Relaxed structures from a DFT study of an Al vacancy near the interface of pseudomorphic Al0.25Ga0.75N on GaN(0001)

They can include metastable forms and reference structures, such as a clean host or a free molecule. Learned potentials proposed many of the starting structures, and made any amorphous part.

A periodic cell (Al19Ga140N160, charge +2, net moment 1 μB), relaxed in r2SCAN:
319
Lattice="12.7344 0 0 0 11.0283 0 0 0 25.7721" pbc="T T T"
N 6.42 7.381 0.417
N 0.004 1.84 0.704
N 3.179 1.838 0.656
N 6.368 1.844 0.704
N 9.563 1.838 0.66
N 1.59 4.597 0.703
N 4.78 4.592 0.685
N 7.96 4.583 0.707
N 11.147 4.6 0.704
N 0.01 7.361 0.656
N 3.191 7.359 0.684
N 9.572 7.371 0.706
N 1.603 10.105 0.703
N 4.767 10.116 0.707
N 7.985 10.12 0.706
N 11.15 10.11 0.707
Ga 1.589 0.919 1.34
Ga 4.762 0.95 1.341
Ga 11.148 0.92 1.339
Ga 7.984 0.95 1.339
Ga 3.15 3.647 1.343
Ga 9.578 3.652 1.339
Ga 12.729 3.67 1.349
Ga 1.555 6.426 1.343
Ga 11.177 6.434 1.338
Ga 0.004 9.192 1.341
Ga 6.384 3.666 1.359
Ga 4.614 6.338 1.395
Ga 8.135 6.346 1.378
Ga 3.182 9.21 1.361
Ga 9.572 9.203 1.361
Ga 6.381 9.386 1.379
N 1.598 0.921 3.288
N 4.776 0.92 3.287
N 7.963 0.922 3.287
N 11.145 0.923 3.29
N 0.004 3.679 3.294
N 3.19 3.678 3.283
N 6.367 3.678 3.295
N 9.553 3.677 3.287
N 1.599 6.437 3.284
N 4.785 6.437 3.277
N 7.958 6.439 3.274
N 11.149 6.436 3.287
N 0.005 9.189 3.289
N 3.187 9.189 3.296
N 6.372 9.185 3.274
N 9.557 9.194 3.302
Ga 0.003 1.84 3.939
Ga 3.183 1.836 3.945
Ga 6.371 1.833 3.943
Ga 9.559 1.839 3.944
Ga 1.592 4.595 3.941
Ga 7.964 4.583 3.946
Ga 11.148 4.596 3.94
Ga 0.003 7.358 3.945
Ga 6.377 7.357 3.938
Ga 9.57 7.364 3.947
Ga 1.588 10.115 3.942
Ga 4.767 10.116 3.947
Ga 7.979 10.119 3.948
Ga 11.153 10.117 3.942
Ga 4.78 4.577 3.953
Ga 3.172 7.364 3.954
N 0.003 1.839 5.885
N 3.187 1.84 5.886
N 6.369 1.84 5.884
N 9.552 1.839 5.887
N 1.596 4.597 5.883
N 4.777 4.598 5.885
N 7.96 4.598 5.883
N 11.145 4.596 5.884
N 0.004 7.352 5.886
N 3.188 7.352 5.885
N 6.369 7.353 5.871
N 9.552 7.352 5.884
N 1.596 10.11 5.885
N 4.78 10.109 5.883
N 7.959 10.11 5.884
N 11.146 10.11 5.887
Ga 1.593 0.92 6.534
Ga 4.778 0.922 6.535
Ga 7.961 0.922 6.535
Ga 11.146 0.92 6.534
Ga 0.002 3.676 6.533
Ga 3.183 3.677 6.537
Ga 6.37 3.676 6.537
Ga 9.555 3.677 6.534
Ga 1.592 6.432 6.537
Ga 4.779 6.435 6.537
Ga 7.962 6.434 6.535
Ga 11.146 6.432 6.534
Ga 0.003 9.192 6.535
Ga 3.185 9.193 6.538
Ga 6.37 9.192 6.535
Ga 9.555 9.192 6.535
N 1.593 0.919 8.479
N 4.776 0.918 8.479
N 7.959 0.919 8.479
N 11.143 0.919 8.479
N 0.001 3.677 8.481
N 3.185 3.677 8.48
N 6.367 3.676 8.481
N 9.55 3.677 8.478
N 1.594 6.433 8.48
N 4.777 6.434 8.478
N 7.958 6.434 8.477
N 11.143 6.434 8.479
N 0.001 9.19 8.48
N 3.185 9.19 8.482
N 6.368 9.189 8.477
N 9.551 9.19 8.481
Ga 0.001 1.837 9.124
Ga 3.184 1.838 9.123
Ga 6.368 1.836 9.126
Ga 9.552 1.838 9.122
Ga 1.593 4.596 9.126
Ga 4.775 4.596 9.126
Ga 7.961 4.596 9.125
Ga 11.142 4.596 9.124
Ga 0.001 7.353 9.123
Ga 3.185 7.351 9.126
Ga 6.368 7.352 9.125
Ga 9.552 7.351 9.124
Ga 1.591 10.11 9.125
Ga 4.777 10.11 9.126
Ga 7.959 10.11 9.125
Ga 11.145 10.111 9.124
N -0.001 1.835 11.074
N 3.183 1.838 11.07
N 6.366 1.835 11.075
N 9.55 1.837 11.068
N 1.594 4.596 11.076
N 4.772 4.596 11.075
N 7.96 4.596 11.074
N 11.139 4.596 11.073
N 3.184 7.349 11.075
N 9.549 7.349 11.073
N 0 7.351 11.069
N 6.366 7.351 11.07
N 1.589 10.11 11.075
N 4.777 10.109 11.075
N 7.955 10.11 11.074
N 11.144 10.11 11.073
Ga 1.592 0.919 11.715
Ga 4.773 0.919 11.716
Ga 7.96 0.919 11.715
Ga 11.14 0.919 11.715
Ga 3.183 3.673 11.717
Ga 6.366 3.675 11.706
Ga 9.55 3.673 11.715
Ga 12.733 3.675 11.704
Ga 1.589 6.433 11.717
Ga 4.776 6.433 11.718
Ga 7.957 6.433 11.717
Ga 11.143 6.433 11.715
Ga 3.183 9.189 11.706
Ga 6.367 9.188 11.717
Ga 9.55 9.189 11.704
Ga 12.733 9.188 11.715
N 12.731 3.675 13.649
N 9.548 9.189 13.649
N 1.62 0.935 13.673
N 4.742 0.935 13.674
N 7.987 0.935 13.673
N 11.108 0.935 13.672
N 3.182 3.639 13.676
N 9.547 3.639 13.673
N 6.364 3.675 13.652
N 1.559 6.45 13.676
N 4.804 6.449 13.678
N 7.925 6.45 13.675
N 11.17 6.45 13.672
N 3.181 9.188 13.652
N 6.365 9.152 13.675
N 12.731 9.153 13.673
Al 3.181 1.835 14.275
Ga 6.365 1.836 14.287
Al 9.548 1.837 14.275
Ga 12.731 1.836 14.286
Ga 1.587 4.593 14.285
Ga 4.773 4.593 14.29
Ga 7.957 4.593 14.288
Ga 11.139 4.594 14.287
Ga 3.181 7.351 14.289
Al 6.365 7.351 14.278
Ga 9.548 7.352 14.287
Al 12.73 7.351 14.274
Ga 1.588 10.108 14.286
Ga 4.773 10.108 14.287
Ga 7.957 10.108 14.287
Ga 11.139 10.108 14.287
N 3.18 1.834 16.172
N 9.546 1.836 16.171
N 6.364 1.871 16.247
N 12.73 1.871 16.245
N 1.555 4.574 16.246
N 7.924 4.575 16.247
N 11.168 4.576 16.245
N 6.363 7.35 16.177
N 9.546 7.386 16.245
N 12.728 7.35 16.17
N 1.618 10.089 16.245
N 4.742 10.089 16.247
N 7.986 10.089 16.246
N 11.107 10.089 16.245
N 4.802 4.576 16.255
N 3.18 7.385 16.254
Ga 1.591 0.92 16.841
Ga 4.767 0.92 16.844
Ga 7.962 0.919 16.845
Ga 11.131 0.92 16.842
Ga 3.175 3.663 16.836
Al 6.367 3.671 16.838
Ga 9.546 3.666 16.844
Al 12.726 3.672 16.838
Ga 1.576 6.433 16.836
Ga 4.779 6.435 16.843
Ga 7.952 6.434 16.843
Ga 11.141 6.434 16.843
Al 3.179 9.193 16.837
Ga 6.365 9.184 16.843
Al 9.546 9.188 16.841
Ga 12.728 9.182 16.842
N 6.366 3.67 18.738
N 12.725 3.673 18.734
N 3.179 9.192 18.737
N 9.545 9.187 18.736
N 1.618 0.934 18.805
N 4.739 0.933 18.808
N 7.987 0.934 18.807
N 11.103 0.935 18.804
N 3.173 3.63 18.805
N 9.543 3.636 18.806
N 1.547 6.447 18.805
N 4.803 6.449 18.83
N 7.922 6.45 18.807
N 11.166 6.449 18.805
N 12.729 9.15 18.805
N 6.364 9.15 18.808
Al 3.177 1.827 19.398
Ga 6.366 1.835 19.404
Al 9.546 1.836 19.402
Ga 12.726 1.84 19.398
Ga 1.573 4.585 19.392
Ga 4.775 4.568 19.364
Ga 7.953 4.593 19.407
Ga 11.139 4.59 19.401
Ga 3.16 7.364 19.363
Al 6.379 7.359 19.392
Ga 9.545 7.358 19.408
Al 12.72 7.352 19.398
Ga 1.587 10.105 19.398
Ga 4.771 10.104 19.406
Ga 7.963 10.104 19.408
Ga 11.13 10.104 19.4
N 3.178 1.83 21.294
N 9.546 1.836 21.295
N 6.359 7.349 21.315
N 12.724 7.35 21.293
N 6.361 1.874 21.372
N 12.729 1.872 21.363
N 1.548 4.57 21.362
N 4.794 4.559 21.372
N 7.916 4.578 21.37
N 11.166 4.575 21.366
N 3.162 7.387 21.37
N 9.537 7.391 21.369
N 1.623 10.083 21.367
N 4.74 10.082 21.369
N 7.986 10.083 21.369
N 11.107 10.088 21.364
Ga 4.764 6.427 21.732
Ga 3.155 3.652 21.946
Ga 1.556 6.423 21.945
Ga 1.587 0.916 21.953
Ga 4.767 0.915 21.961
Ga 7.965 0.916 21.962
Ga 11.13 0.919 21.958
Al 6.374 3.671 21.958
Ga 9.543 3.667 21.962
Al 12.718 3.669 21.959
Ga 7.943 6.438 22.01
Ga 11.132 6.435 21.961
Al 3.184 9.198 21.956
Ga 6.366 9.176 22.01
Al 9.547 9.189 21.965
Ga 12.726 9.182 21.956
N 1.622 0.93 23.919
N 11.111 0.935 23.922
N 4.727 0.952 23.926
N 8.001 0.958 23.926
N 3.157 3.627 23.915
N 9.555 3.625 23.925
N 6.356 3.694 23.862
N 12.728 3.671 23.859
N 1.543 6.44 23.914
N 8.026 6.4 23.926
N 11.189 6.454 23.924
N 0.005 9.149 23.922
N 3.197 9.173 23.861
N 9.562 9.198 23.865
N 6.375 9.27 23.924
Al 3.169 1.817 24.529
Ga 6.37 1.823 24.517
Al 9.56 1.838 24.527
Ga 12.727 1.838 24.52
Ga 4.754 4.482 24.529
Ga 1.563 4.583 24.524
Ga 7.967 4.6 24.516
Ga 11.138 4.597 24.514
Ga 3.087 7.388 24.528
Ga 9.551 7.367 24.511
Al 12.716 7.36 24.527
Ga 1.583 10.11 24.522
Ga 4.786 10.11 24.516
Ga 7.975 10.108 24.51
Ga 11.143 10.111 24.521
N 6.277 7.3 25

A periodic cell (Al19Ga140N160, charge +3), relaxed in r2SCAN:
319
Lattice="12.7344 0 0 0 11.0283 0 0 0 25.7721" pbc="T T T"
N 6.424 7.334 0.385
N 0.003 1.84 0.702
N 3.178 1.837 0.653
N 6.37 1.84 0.701
N 9.562 1.834 0.657
N 1.59 4.596 0.71
N 4.779 4.576 0.699
N 7.962 4.579 0.708
N 11.147 4.598 0.703
N 0.008 7.359 0.651
N 3.178 7.364 0.695
N 9.57 7.368 0.703
N 1.6 10.106 0.7
N 4.767 10.112 0.705
N 7.982 10.112 0.7
N 11.148 10.108 0.704
Ga 1.583 0.921 1.349
Ga 7.989 0.943 1.344
Ga 11.146 0.917 1.344
Ga 4.762 0.95 1.348
Ga 9.582 3.646 1.345
Ga 11.172 6.431 1.344
Ga 12.732 9.191 1.347
Ga 3.134 3.635 1.371
Ga 6.405 3.654 1.386
Ga 12.722 3.666 1.358
Ga 4.614 6.337 1.384
Ga 8.141 6.341 1.386
Ga 1.536 6.417 1.37
Ga 3.182 9.231 1.387
Ga 9.572 9.199 1.365
Ga 6.381 9.399 1.391
N 1.597 0.92 3.29
N 4.776 0.919 3.288
N 7.962 0.919 3.287
N 11.144 0.921 3.29
N 0.004 3.678 3.297
N 3.187 3.675 3.295
N 6.369 3.674 3.305
N 9.553 3.675 3.289
N 1.596 6.435 3.294
N 4.783 6.435 3.261
N 7.957 6.436 3.276
N 11.148 6.435 3.288
N 0.005 9.188 3.29
N 3.185 9.19 3.305
N 6.37 9.183 3.276
N 9.557 9.192 3.301
Ga 0 1.838 3.948
Ga 11.146 4.595 3.948
Ga 6.376 7.353 3.942
Ga 11.152 10.116 3.949
Ga 3.182 1.831 3.959
Ga 6.372 1.827 3.954
Ga 9.559 1.837 3.951
Ga 1.587 4.592 3.957
Ga 4.779 4.576 3.961
Ga 7.968 4.582 3.958
Ga 3.172 7.362 3.961
Ga 9.569 7.363 3.955
Ga 12.732 7.359 3.957
Ga 1.583 10.115 3.954
Ga 4.768 10.117 3.96
Ga 7.981 10.116 3.956
N 0.003 1.838 5.888
N 3.187 1.838 5.892
N 6.369 1.838 5.889
N 9.552 1.838 5.889
N 1.595 4.596 5.891
N 4.777 4.599 5.886
N 7.961 4.597 5.888
N 11.144 4.596 5.887
N 0.003 7.352 5.891
N 3.189 7.35 5.887
N 6.368 7.351 5.87
N 9.551 7.351 5.886
N 1.595 10.109 5.89
N 4.78 10.109 5.888
N 7.959 10.108 5.887
N 11.146 10.109 5.888
Ga 1.591 0.92 6.543
Ga 4.778 0.921 6.546
Ga 7.962 0.92 6.543
Ga 11.146 0.919 6.54
Ga 0 3.674 6.542
Ga 3.183 3.676 6.545
Ga 6.37 3.675 6.544
Ga 9.556 3.675 6.541
Ga 1.592 6.432 6.545
Ga 4.779 6.434 6.545
Ga 7.962 6.434 6.541
Ga 11.145 6.431 6.542
Ga 0.001 9.191 6.543
Ga 3.184 9.192 6.545
Ga 6.37 9.19 6.541
Ga 9.556 9.191 6.542
N 1.593 0.919 8.484
N 4.777 0.918 8.485
N 7.959 0.918 8.482
N 11.144 0.919 8.482
N 0.002 3.677 8.485
N 3.186 3.677 8.484
N 6.367 3.677 8.484
N 9.551 3.677 8.482
N 1.594 6.433 8.484
N 4.777 6.434 8.481
N 7.958 6.434 8.479
N 11.143 6.434 8.482
N 0.002 9.191 8.484
N 3.185 9.189 8.485
N 6.368 9.188 8.48
N 9.551 9.19 8.483
Ga 0.001 1.837 9.129
Ga 3.184 1.838 9.129
Ga 6.369 1.837 9.13
Ga 9.552 1.838 9.126
Ga 1.594 4.596 9.131
Ga 4.776 4.596 9.132
Ga 7.961 4.596 9.129
Ga 11.142 4.596 9.129
Ga 0.001 7.353 9.127
Ga 3.185 7.351 9.132
Ga 6.369 7.352 9.13
Ga 9.552 7.351 9.128
Ga 1.591 10.11 9.13
Ga 4.778 10.109 9.131
Ga 7.959 10.109 9.129
Ga 11.145 10.111 9.128
N 0 1.835 11.077
N 3.184 1.839 11.074
N 6.367 1.837 11.078
N 9.551 1.838 11.07
N 1.595 4.597 11.08
N 4.773 4.598 11.08
N 7.96 4.597 11.078
N 11.14 4.596 11.076
N 3.185 7.349 11.08
N 9.55 7.349 11.076
N 0.001 7.352 11.073
N 6.367 7.352 11.075
N 1.591 10.11 11.078
N 4.778 10.11 11.079
N 7.956 10.11 11.076
N 11.145 10.111 11.075
Ga 1.593 0.92 11.716
Ga 4.774 0.92 11.716
Ga 7.961 0.92 11.715
Ga 11.141 0.92 11.716
Ga -0.001 3.676 11.705
Ga 3.184 3.675 11.719
Ga 6.367 3.676 11.708
Ga 9.551 3.674 11.715
Ga 1.59 6.435 11.719
Ga 4.777 6.434 11.722
Ga 7.957 6.434 11.719
Ga 11.144 6.434 11.715
Ga -0.001 9.189 11.716
Ga 3.183 9.19 11.708
Ga 6.368 9.188 11.719
Ga 9.551 9.19 11.704
N 9.55 9.191 13.649
N 1.621 0.937 13.675
N 4.744 0.937 13.674
N 7.989 0.937 13.673
N 11.11 0.937 13.674
N 3.184 3.641 13.681
N 9.55 3.64 13.673
N 6.364 3.677 13.656
N 12.732 3.676 13.651
N 1.561 6.452 13.68
N 4.805 6.451 13.684
N 7.926 6.452 13.678
N 11.172 6.451 13.673
N 3.182 9.188 13.656
N 6.367 9.153 13.679
N 12.733 9.155 13.674
Al 3.182 1.836 14.272
Ga 6.367 1.836 14.283
Al 9.55 1.838 14.272
Ga 12.732 1.838 14.284
Ga 1.588 4.594 14.282
Ga 4.775 4.595 14.29
Ga 7.96 4.594 14.283
Ga 11.141 4.595 14.284
Ga 3.183 7.352 14.29
Al 6.367 7.352 14.278
Ga 9.552 7.354 14.282
Al 12.731 7.353 14.271
Ga 1.588 10.11 14.283
Ga 4.775 10.11 14.283
Ga 7.961 10.11 14.282
Ga 11.141 10.11 14.284
N 3.182 1.835 16.171
N 9.549 1.838 16.17
N 6.367 1.871 16.245
N 12.731 1.873 16.245
N 1.556 4.576 16.246
N 7.929 4.576 16.244
N 11.17 4.578 16.245
N 6.364 7.351 16.184
N 9.55 7.389 16.242
N 12.729 7.353 16.17
N 1.618 10.092 16.245
N 4.743 10.094 16.244
N 7.991 10.093 16.242
N 11.109 10.091 16.244
N 4.805 4.579 16.265
N 3.183 7.386 16.264
Ga 1.591 0.922 16.835
Ga 4.769 0.923 16.837
Ga 7.966 0.922 16.837
Ga 11.133 0.921 16.837
Ga 3.173 3.663 16.827
Al 6.375 3.67 16.829
Ga 9.551 3.668 16.838
Al 12.727 3.674 16.833
Ga 1.573 6.433 16.826
Ga 4.782 6.438 16.841
Ga 7.962 6.433 16.829
Ga 11.143 6.436 16.837
Al 3.18 9.2 16.827
Ga 6.369 9.194 16.829
Al 9.55 9.19 16.835
Ga 12.729 9.185 16.836
N 6.377 3.667 18.734
N 12.728 3.676 18.733
N 3.179 9.205 18.731
N 9.548 9.188 18.733
N 1.618 0.939 18.804
N 4.741 0.938 18.806
N 7.993 0.937 18.803
N 11.106 0.938 18.802
N 3.17 3.629 18.802
N 9.547 3.639 18.805
N 1.542 6.448 18.802
N 7.935 6.448 18.794
N 11.169 6.451 18.804
N 6.369 9.165 18.794
N 12.73 9.152 18.803
N 4.807 6.453 18.867
Ga 4.779 4.542 19.334
Ga 3.137 7.383 19.332
Al 3.178 1.826 19.391
Ga 6.372 1.831 19.394
Al 9.55 1.839 19.395
Ga 12.725 1.844 19.39
Ga 1.572 4.586 19.386
Ga 7.961 4.596 19.399
Ga 11.141 4.593 19.395
Al 6.411 7.379 19.355
Ga 9.551 7.36 19.4
Al 12.716 7.355 19.392
Ga 1.582 10.113 19.389
Ga 4.776 10.11 19.395
Ga 7.97 10.11 19.398
Ga 11.131 10.108 19.392
N 3.181 1.835 21.294
N 9.548 1.839 21.292
N 6.388 7.369 21.28
N 12.726 7.353 21.294
N 6.365 1.873 21.367
N 12.729 1.878 21.36
N 1.554 4.576 21.365
N 4.802 4.559 21.371
N 7.92 4.583 21.369
N 11.17 4.577 21.364
N 3.163 7.395 21.369
N 9.537 7.39 21.367
N 1.621 10.088 21.362
N 4.741 10.086 21.363
N 7.989 10.085 21.362
N 11.107 10.091 21.362
Ga 4.781 6.439 21.483
Ga 1.584 0.923 21.937
Ga 3.161 3.658 21.931
Al 6.384 3.668 21.943
Ga 1.559 6.428 21.93
Al 3.184 9.209 21.939
Ga 12.724 9.187 21.948
Ga 4.771 0.918 21.952
Ga 7.971 0.914 21.95
Ga 11.132 0.922 21.951
Ga 9.548 3.668 21.955
Al 12.721 3.674 21.955
Ga 7.944 6.441 22.002
Ga 11.13 6.435 21.952
Ga 6.37 9.185 21.997
Al 9.549 9.19 21.957
N 1.608 0.946 23.908
N 8.015 0.939 23.918
N 11.112 0.938 23.918
N 4.729 0.953 23.926
N 3.161 3.631 23.914
N 9.556 3.626 23.922
N 0.001 3.682 23.858
N 6.386 3.665 23.855
N 1.541 6.444 23.912
N 7.993 6.41 23.931
N 11.17 6.449 23.918
N 0.001 9.148 23.92
N 3.183 9.214 23.852
N 9.562 9.192 23.859
N 6.371 9.255 23.912
Al 3.155 1.795 24.527
Ga 6.398 1.778 24.517
Al 9.563 1.836 24.525
Ga 12.716 1.85 24.521
Ga 1.562 4.584 24.54
Ga 7.98 4.601 24.523
Ga 11.137 4.595 24.516
Ga 9.538 7.368 24.511
Al 12.678 7.36 24.525
Ga 4.799 10.109 24.517
Ga 7.973 10.09 24.504
Ga 11.134 10.114 24.52
Ga 1.548 10.151 24.522
Ga 4.79 4.223 24.619
Ga 2.873 7.549 24.616
N 6.265 7.24 24.976

A periodic cell (Al19Ga140N160, charge +4, net moment 1 μB), relaxed in r2SCAN:
319
Lattice="12.7344 0 0 0 11.0283 0 0 0 25.7721" pbc="T T T"
N 6.099 7.708 0.229
N 3.177 1.874 0.649
N 0.01 7.37 0.65
N 9.561 1.844 0.656
N 6.371 1.866 0.707
N 12.733 1.852 0.7
N 1.587 4.613 0.702
N 4.792 4.618 0.673
N 7.96 4.593 0.698
N 11.146 4.609 0.699
N 3.158 7.387 0.697
N 9.566 7.384 0.701
N 1.59 10.128 0.7
N 11.145 10.113 0.706
N 4.74 10.178 0.721
N 7.999 10.157 0.74
Ga 4.73 6.445 1.269
Ga 1.586 0.944 1.355
Ga 11.149 0.925 1.353
Ga 4.755 0.992 1.372
Ga 7.987 0.972 1.376
Ga 9.599 3.642 1.357
Ga 3.145 3.683 1.368
Ga 6.391 3.682 1.392
Ga 12.73 3.677 1.363
Ga 8.232 6.299 1.437
Ga 1.554 6.431 1.375
Ga 11.198 6.438 1.357
Ga -0.001 9.202 1.358
Ga 3.166 9.248 1.397
Ga 9.575 9.219 1.396
Ga 6.378 9.369 1.356
N 4.806 6.465 3.195
N 1.602 0.938 3.291
N 4.777 0.943 3.297
N 7.964 0.941 3.304
N 11.146 0.934 3.292
N 0.006 3.691 3.296
N 3.194 3.698 3.287
N 6.372 3.694 3.302
N 9.556 3.689 3.29
N 1.6 6.448 3.294
N 7.97 6.447 3.285
N 11.153 6.448 3.29
N 0.007 9.202 3.293
N 3.187 9.209 3.306
N 6.373 9.205 3.259
N 9.56 9.205 3.315
Ga 4.782 4.62 3.937
Ga 3.194 7.369 3.937
Ga 6.37 7.377 3.931
Ga 6.37 1.849 3.968
Ga 9.563 1.848 3.967
Ga 0.004 1.852 3.954
Ga 3.184 1.856 3.965
Ga 1.593 4.607 3.959
Ga 7.968 4.585 3.975
Ga 11.153 4.607 3.958
Ga 0.009 7.372 3.965
Ga 9.583 7.382 3.977
Ga 1.588 10.131 3.961
Ga 4.776 10.133 3.957
Ga 7.972 10.13 3.959
Ga 11.158 10.13 3.963
N 0.006 1.848 5.89
N 9.556 1.849 5.897
N 3.19 1.852 5.894
N 6.371 1.852 5.896
N 1.598 4.605 5.889
N 4.782 4.616 5.87
N 7.965 4.606 5.894
N 11.148 4.605 5.891
N 0.008 7.362 5.894
N 3.198 7.359 5.869
N 6.374 7.363 5.861
N 9.557 7.36 5.897
N 1.598 10.12 5.893
N 4.784 10.12 5.884
N 7.962 10.119 5.888
N 11.15 10.119 5.896
Ga 1.596 0.93 6.548
Ga 4.779 0.93 6.549
Ga 7.963 0.93 6.549
Ga 11.15 0.929 6.55
Ga 0.006 3.684 6.547
Ga 3.191 3.691 6.542
Ga 6.367 3.689 6.547
Ga 1.602 6.443 6.541
Ga 4.784 6.446 6.541
Ga 7.963 6.445 6.545
Ga 3.19 9.198 6.54
Ga 6.373 9.2 6.543
Ga 9.56 3.685 6.552
Ga 11.152 6.439 6.552
Ga 0.006 9.201 6.55
Ga 9.557 9.204 6.55
N 1.596 0.924 8.487
N 4.779 0.922 8.486
N 7.961 0.923 8.487
N 11.147 0.924 8.488
N 0.005 3.681 8.488
N 3.191 3.683 8.482
N 6.369 3.683 8.486
N 9.553 3.682 8.489
N 1.599 6.439 8.481
N 4.781 6.439 8.479
N 7.96 6.439 8.482
N 11.147 6.438 8.488
N 0.005 9.195 8.488
N 3.189 9.193 8.482
N 6.37 9.192 8.48
N 9.553 9.195 8.489
Ga 0.004 1.841 9.133
Ga 3.188 1.844 9.129
Ga 6.37 1.841 9.132
Ga 9.554 1.841 9.131
Ga 1.598 4.601 9.13
Ga 4.778 4.602 9.134
Ga 7.963 4.601 9.133
Ga 11.146 4.599 9.134
Ga 0.006 7.356 9.13
Ga 3.189 7.355 9.131
Ga 6.371 7.357 9.133
Ga 9.554 7.355 9.132
Ga 1.596 10.114 9.131
Ga 4.78 10.112 9.131
Ga 7.96 10.113 9.133
Ga 11.148 10.114 9.133
N 0.002 1.834 11.081
N 3.186 1.838 11.076
N 6.369 1.836 11.081
N 9.552 1.836 11.076
N 1.598 4.596 11.081
N 4.775 4.597 11.083
N 7.962 4.596 11.082
N 11.142 4.595 11.081
N 3.188 7.348 11.081
N 9.551 7.348 11.081
N 0.004 7.35 11.076
N 6.368 7.351 11.078
N 1.594 10.109 11.08
N 4.78 10.108 11.081
N 7.957 10.108 11.081
N 11.147 10.109 11.081
Ga 1.595 0.918 11.716
Ga 4.776 0.918 11.716
Ga 7.962 0.918 11.716
Ga 11.143 0.918 11.717
Ga 0.002 3.674 11.705
Ga 3.186 3.673 11.719
Ga 6.368 3.674 11.709
Ga 9.552 3.672 11.717
Ga 1.593 6.433 11.718
Ga 4.779 6.433 11.722
Ga 7.959 6.433 11.721
Ga 11.146 6.432 11.716
Ga 0.002 9.187 11.716
Ga 3.185 9.188 11.709
Ga 6.369 9.186 11.721
Ga 9.552 9.189 11.706
N 1.623 0.93 13.678
N 4.745 0.928 13.678
N 7.989 0.929 13.678
N 11.111 0.929 13.678
N 3.185 3.633 13.684
N 9.55 3.632 13.678
N 0 3.669 13.653
N 6.365 3.668 13.661
N 1.563 6.445 13.683
N 4.806 6.444 13.688
N 7.927 6.445 13.684
N 11.173 6.444 13.677
N -0.001 9.149 13.678
N 6.367 9.146 13.684
N 3.183 9.182 13.66
N 9.55 9.184 13.654
Al 3.184 1.827 14.271
Ga 6.368 1.826 14.282
Al 9.55 1.829 14.271
Ga 12.733 1.83 14.281
Ga 1.589 4.587 14.279
Ga 4.775 4.588 14.287
Ga 7.961 4.586 14.281
Ga 11.142 4.587 14.279
Ga 3.184 7.346 14.288
Al 6.367 7.344 14.279
Ga 9.553 7.347 14.281
Al 12.733 7.346 14.269
Ga 1.589 10.102 14.282
Ga 4.775 10.102 14.282
Ga 7.96 10.102 14.282
Ga 11.142 10.102 14.283
N 3.183 1.821 16.175
N 9.547 1.822 16.174
N 12.731 1.861 16.247
N 1.556 4.564 16.247
N 7.929 4.562 16.249
N 11.171 4.565 16.245
N 6.364 7.339 16.193
N 12.731 7.342 16.171
N 9.551 7.378 16.249
N 1.619 10.08 16.25
N 7.988 10.078 16.249
N 11.108 10.079 16.249
N 6.366 1.855 16.251
N 4.804 4.566 16.268
N 3.184 7.376 16.27
N 4.743 10.08 16.252
Ga 1.59 0.91 16.83
Ga 4.768 0.908 16.835
Ga 7.966 0.905 16.837
Ga 11.135 0.908 16.833
Ga 3.171 3.65 16.82
Al 6.373 3.654 16.82
Ga 9.554 3.651 16.828
Al 12.728 3.661 16.827
Ga 1.574 6.42 16.82
Ga 4.779 6.423 16.834
Ga 7.963 6.418 16.823
Ga 11.146 6.422 16.827
Al 3.18 9.189 16.828
Ga 6.367 9.181 16.828
Al 9.547 9.18 16.834
Ga 12.728 9.173 16.831
N 6.374 3.643 18.729
N 12.729 3.66 18.732
N 3.18 9.191 18.742
N 9.54 9.179 18.744
N 1.615 0.923 18.804
N 4.739 0.915 18.817
N 7.99 0.909 18.817
N 11.105 0.92 18.805
N 3.168 3.61 18.802
N 9.552 3.612 18.801
N 1.544 6.433 18.802
N 7.936 6.428 18.802
N 11.173 6.433 18.8
N 6.364 9.142 18.81
N 12.726 9.137 18.805
N 4.804 6.433 18.878
Ga 4.777 4.519 19.321
Ga 3.135 7.367 19.328
Al 6.406 7.352 19.343
Al 3.173 1.808 19.386
Ga 6.371 1.811 19.387
Al 9.55 1.814 19.392
Ga 12.724 1.829 19.384
Ga 1.572 4.571 19.377
Ga 7.964 4.563 19.367
Ga 11.143 4.574 19.382
Ga 9.563 7.346 19.375
Al 12.719 7.34 19.384
Ga 1.577 10.1 19.384
Ga 4.774 10.09 19.397
Ga 7.959 10.086 19.407
Ga 11.131 10.094 19.389
N 3.18 1.814 21.293
N 9.539 1.805 21.296
N 7.925 4.541 21.343
N 6.388 7.326 21.294
N 12.73 7.338 21.29
N 9.554 7.377 21.35
N 6.364 1.85 21.369
N 12.725 1.863 21.359
N 4.803 4.531 21.364
N 1.554 4.561 21.36
N 11.168 4.558 21.359
N 3.166 7.383 21.373
N 7.952 10.043 21.416
N 1.615 10.075 21.362
N 4.751 10.057 21.402
N 11.094 10.072 21.366
Ga 4.765 6.403 21.477
Ga 1.578 0.91 21.936
Ga 4.768 0.908 21.939
Ga 11.133 0.903 21.949
Ga 3.157 3.641 21.922
Al 6.383 3.646 21.929
Ga 9.555 3.637 21.939
Al 12.723 3.658 21.949
Ga 1.561 6.412 21.927
Ga 7.977 6.394 21.891
Ga 11.144 6.415 21.936
Al 3.168 9.193 21.943
Ga 12.719 9.171 21.941
Ga 7.96 0.891 21.952
Ga 6.344 9.119 21.982
Al 9.544 9.168 21.96
N 6.388 3.65 23.843
N 8.179 6.289 23.817
N 1.606 0.946 23.907
N 4.737 0.945 23.918
N 7.987 0.889 23.928
N 11.107 0.924 23.918
N 3.166 3.628 23.901
N 9.561 3.596 23.913
N 0.003 3.676 23.853
N 1.546 6.443 23.905
N 11.184 6.433 23.909
N 12.723 9.14 23.915
N 3.163 9.222 23.853
N 9.54 9.176 23.869
N 6.321 9.017 24.1
Al 3.143 1.811 24.531
Ga 6.395 1.779 24.539
Al 9.56 1.809 24.532
Ga 12.713 1.849 24.524
Ga 7.984 4.527 24.532
Ga 1.565 4.585 24.539
Ga 11.145 4.577 24.518
Ga 9.6 7.369 24.53
Al 12.692 7.354 24.529
Ga 11.139 10.11 24.53
Ga 1.522 10.156 24.529
Ga 4.79 4.227 24.612
Ga 2.876 7.547 24.624
Ga 8.018 10.095 24.596
Ga 4.67 10.181 24.583
N 5.954 7.828 24.741
